Computed values

HSE06 run on monoclinic HfO2 (P21/c), interstitial Li, net spin 1 μB at charge 0 and 0 μB at charge -1 (remark: one charge is never the lowest (negative U); such energies were too low in their lab check) finished: vertical absorption energy for exciting an electron from the defect at charge -1 to the conduction band = 1.18 eV